Simulation summary

[HSE06 on r²SCAN geometries] an extra Al atom in organosilicate glass (SiCOH) with one methyl group to three Si, charge 0, mean over cells' lowest sites (remark: not checked against measurements; the glass is a bond-switching model): solution energy (against a free Al atom) = -1.26 eV
[B3LYP-D4/C-PCM] aqueous In-P scission with HBr as the etching species (InCl₂(H₂O)-PH₂ cluster for InP), route starting with metal binding of the new group, in 1 M pre-associated etchant with 3 extra explicit solvent waters (remark: this method missed its lab check; the metal has fewer neighbors than in many solids, so may react far more easily than its film; the metal may hold too few waters; ωB97M-V's barriers on metals are below measured ones): Gibbs energy rise at 25 °C (between the two points that set ωB97M-V's barrier) = 37.8 kJ/mol
[r²SCAN+rVV10] otherwise H-covered Ge(110), band of the Ge-H stretch of GeH bonded to three Ge (2 modes per cell) at the reacting site before the step GeH3* → GeH* + H2(g) (at two bonded surface atoms (Ge-GeH3 and Ge-H)), 1.4 nm² cell: harmonic wavenumber of the band's lowest mode = 2040 cm-1, harmonic wavenumber of the band's highest mode = 2044 cm-1
[HSE06 on r²SCAN geometries] amorphous In-Zn oxide (In:Zn = 1:1), Zn atom (neighbours O at 1.97, 1.99, 2.04 and 2.11 Å; nearest metal In at 3.13 Å; 3.66 Å from the defect) at an O vacancy (charge +2; the missing O was bonded to 3 In; nearest metals In at 1.9 Å, In at 2.1 Å, In at 2.6 Å, Zn at 2.9 Å and Zn at 3.3 Å) (remark: such values missed their lab check; a learned potential made the glass): quadrupole coupling C_Q of ⁶⁷Zn = 18.3 MHz, field-gradient asymmetry η = 0.82
[HISS] O vacancy near the interface of monoclinic HfO₂ with its (001) face on amorphous SiO₂, 2.5 Å into the monoclinic HfO2 from interface 1, total charge 0, reaction: among the atoms of the O vacancy + H2, a step that breaks Hf-H and forms Hf-H and Hf-H (remark: one path at one site in one model; a more direct path may be much lower; the start was held apart, and is no minimum; a doubtful saddle; no saddle lies above both ends; not checked against measurements): forward barrier = 0.00 eV
[PBE0-D3(BJ)//ωB97X-D3(BJ)] gas-phase ion-pair formation e⁻ + SnCl(OMe) → Sn(OMe)⁺ + Cl⁻ + e⁻ (remark: not checked against measurements): thermochemical threshold energy at 0 K = 7.10 eV
[r²SCAN+rVV10//rev-vdW-DF2] C(CH₂CH₃)(SiH₃)CHCHCHCH ring adsorbed on Co/Si-terminated CoSi₂(110) (remark: the same calculation in rev-vdW-DF2 missed its lab check on binding energies): harmonic free energy of adsorption at 10 Pa (200 °C) = -0.53 eV, harmonic free energy of adsorption at 10 Pa (300 °C) = -0.23 eV, harmonic free energy of adsorption at 10 Pa (400 °C) = 0.07 eV
[optB86b-vdW on r²SCAN geometries] NiSi [Pnma], Pd dissolved, rich limits from the elemental reference phases or the onset of spontaneous vacancy formation, neglecting secondary compound phases (remark: the same calculation in r2SCAN missed its lab check; may not be converged with the cell's size; this route is in doubt): equilibrium activation energy of diffusion by Si vacancies, from its most stable site (Ni-rich) = 2.05 eV, equilibrium activation energy of diffusion by Si vacancies, from its most stable site (Si-rich) = 4.91 eV
[RPBE//r²SCAN+rVV10] Si(111) with one H on each top Si atom, etch step (*Si)3SiF + HF(g) → (*Si)2SiF2 + *SiH (HF breaking the Si-Si back bond), A = 1.15 nm² per surface cell (remark: not checked against measurements): adsorption energy before reaction (negative if bound) = -0.09 eV, reaction energy (from the separated reactants to the product) = -0.04 eV
[transition-state theory on r²SCAN+rVV10] amorphous SiO₂ network, reaction Si-O + HBr → Si-Br + H-O of one molecule with one Si-O bond, a single typical 1.6 Å bond between the attacked Si (bound to 4 O) and the leaving O (bound to 2 Si, bond angle 165°) (remark: not checked against measurements; a learned potential made the glass; may be several orders of magnitude too high; the attacked bond doesn't fully break; no tunnelling or back reaction): log10 of the rate constant in s⁻¹ (once the molecule is beside the bond, 25 °C) = -26.8, log10 of the rate per bond in s⁻¹ (in equilibrium with the gas at 1 bar, 25 °C) = -27.1
[r²SCAN+rVV10] Si₀.₅Ge₀.₅(100)-(2×1):Cl (one Cl per dimer atom), etch step (*Ge)2SiCl2 + HCl(g) → (*Ge)SiCl3 + *GeH (HCl breaking the Si-Ge back bond; once the site has reacted with 1 Cl2), reacting Si: initial d(Si-Cl) = 2.03, 2.09 Å, d(Si-Ge) = 2.37, 2.43 Å, 2.37 Å bond broken, 1.22 nm² supercell (remark: this method missed its lab check on barriers; a lower path may exist; includes the strain of a crowded layer; one random arrangement of the alloy; other bonds change too): activation barrier (from the adsorbed state) = 1.66 eV, transition-state energy (relative to the separated reactants) = 1.47 eV, reverse barrier = 1.47 eV, overall barrier (largest rise from any state to a later one) = 1.66 eV
[RPBE on r²SCAN+rVV10 geometries] lone Sb atom on a substrate-free h-BN monolayer having a single vacancy at an N site (remark: not checked against measurements): barrier to pass through the sheet from where it lands (from above) = 6.57 eV, barrier to pass through the sheet from where it lands (from below) = 6.56 eV
[HSE06 on r²SCAN+rVV10 geometries] vacuum-separated HfO₂ (101) slab containing 8 cation planes and constructed from the non-centrosymmetric orthorhombic structure (space group Pca2_1), polar c axis, 1 O replaced by N on the positive surface and 1 by F on the negative surface per 36 Å² cell (remark: not checked against measurements; the k-mesh can miss a band edge): ionisation energy (polarization's positive face) = 7.05 eV, ionisation energy (polarization's negative face) = 7.78 eV, electron affinity (polarization's positive face) = 2.16 eV, electron affinity (polarization's negative face) = 2.89 eV, computed band gap (counting any surface states) = 4.89 eV
[r²SCAN+rVV10] vacuum-separated Hf₀.₅Zr₀.₅O₂ (011) slab containing 4 cation planes and constructed from the non-centrosymmetric orthorhombic structure (space group Pca2_1), polar axis c, Hf and Zr in alternate planes, 1×2 cell, with 1 × (O²⁻ added on the positive face and O²⁻ taken off on the negative face) per 75 Å² cell, faces named by its polarization as cut (remark: not checked against measurements; the film left that phase as it relaxed, and what it became depends on the search; the k-mesh can miss a band edge): ionisation energy (polarization's positive face) = 6.61 eV, ionisation energy (polarization's negative face) = 5.87 eV, electron affinity (polarization's positive face) = 2.76 eV, electron affinity (polarization's negative face) = 2.02 eV, computed band gap (counting any surface states) = 3.85 eV
[rev-vdW-DF2] HCOOH/Mo(321) (remark: this method missed its lab check): adsorption energy (negative if bound) = -1.76 eV, formation energy (against H2O(g), CH4(g) and H2(g)) = 0.21 eV
[r²SCAN+rVV10] NMe3 adsorbed on bare Rh(111), molecularly adsorbed at 1.01 per nm²: net Bader charge on the adsorbate = 0.14 e, work function change on adsorption = -1.26 eV